Computed values

* PdNiO₃ (C2/c): r2SCAN+U (remark: elastically unstable) elastic stiffness constant C11 197 GPa, elastic stiffness constant C12 116 GPa, elastic stiffness constant C13 129 GPa, elastic stiffness constant C22 216 GPa, elastic stiffness constant C23 126 GPa, elastic stiffness constant C33 298 GPa
* FeSnCl4 (P21/c): r2SCAN+U+rVV10 electric field gradient (EFG) V_zz at iron nuclei 18.3 ×10²¹ V/m², asymmetry parameter of the electric field gradient at Fe 0.05, electric field gradient (EFG) V_zz at tin nuclei -8.45 ×10²¹ V/m², asymmetry parameter of the electric field gradient at Sn 0.29
* RhBa₄AsI₂ (P2/m): r2SCAN+rVV10 effective mass of holes in the b direction 1.2 mₑ, hole effective mass at 16 degrees from the crystallographic c direction 6.2 mₑ, hole effective mass at 16° from the a* axis 9.9 mₑ
* C₃₂H₃₆N₈O₂Tl₂ (P1̄): HSE06 hybrid DFT calculated band gap E_g 5.41 eV